Simulation summary

| Crystal | Space group | System | Functional | Remark | Result | lab value |
|---|---|---|---|---|---|---|
| BeS | P63/mmc | - | HSE06 | - | calculated least direct gap 4.44 eV; density 2.80 g/cm³; energy above competing phases 555 meV/atom | BeS (ZnS type, F-43m): density = 2.36 g/cm³ |
| In3S4 | #227 | - | r2SCAN | - | net moment 0.00 μB/atom | - |
| C7H12 | P-1 | (01-1) surface | r2SCAN+rVV10 | - | surface energy 0.11 J/m2 | - |
| CoNi2Ga2Ge | Cmcm | - | phonons alone in r2SCAN, at 300 K | - | mean free path of electrons at 300 K in r2SCAN, with any correction for spin-orbit coupling 16.3 nm; phonon-limited resistivity at 300 K 8.36 μΩ cm | - |
| CuB3SeS3 | C2/m | - | r2SCAN | - | energy of formation -0.35 eV/atom | - |
| ScAlSi | Cmcm | - | r2SCAN | - | density 3.23 g/cm³; energy above competing phases 10 meV/atom; cohesive energy 4.71 eV/atom; states at Fermi level 0.30 per eV per atom | - |
| InAl4As5 | #4 | - | HSE06 | - | calculated least direct gap 2.29 eV | - |
| Y2TaReB8 | #26 | (112) face | r2SCAN | may be polar | surface energy 2.50 J/m2 | - |
| ZnGa4P4S | #160 | - | r2SCAN+rVV10 | - | volume 20.0 Å³/atom | - |
| SrHfSe3 | #194 | - | r2SCAN+rVV10 | - | volume 27.1 Å³/atom | - |
| PbHfO4 | #65 | - | r2SCAN | - | volume 13.3 Å³/atom | - |
| CrB-type NbB | - | - | r2SCAN | - | bulk modulus 273 GPa | - |
| Li3BC2 | #12 | - | r2SCAN | - | contrast of the reflectance between polarisations at 633 nm 77 points | - |
| TlTe2 | #164 | - | optB86b-vdW | - | net moment 0.00 μB/atom | - |
| Zn2AsCl | #122 | (102) face | r2SCAN+rVV10 | - | surface energy 0.53 J/m2 | - |
| Sn2TeSe | #11 | temperature: 900, carriers: electrons, doping: 19 | r2SCAN | - | share of polar phonons in the pure crystal's scattering of electrons at 900 K 73 %; rate at which polar phonons scatter electrons in the pure crystal at 900 K 104.3 per ps; electrons' deformation potential 4.3 eV; electronic permittivity, as AMSET was given it 18.2 | - |
| Rb11Ag3O5 | #12 | - | r2SCAN+rVV10 | - | energy of formation -0.85 eV/atom | - |
| NaLiMgTe2 | #156 | - | r2SCAN+rVV10 | - | energy of formation -1.13 eV/atom | - |
| HoCoSb | #216 | - | r2SCAN | - | bulk modulus 88 GPa | - |
| Hg2MoO4 | #13 | - | an independent-particle absorption spectrum (r2SCAN, shifted to HSE06's gap) | - | calculated height of the onset of absorption above the band gap 0.52 eV; birefringence at 589 nm 0.434; refractive index at 589 nm 2.24 | - |
| HgSc2Se4 | #227 | - | r2SCAN | - | energy of formation -1.48 eV/atom | - |
| 3R-TaS2 | - | - | optB86b-vdW | - | net moment 0.00 μB/atom | - |
| ThS | #194 | (20-21) face | r2SCAN | - | surface energy 1.07 J/m2 | - |
| TiNb2Sb | #131 | - | r2SCAN+rVV10 | - | energy of formation -0.38 eV/atom | - |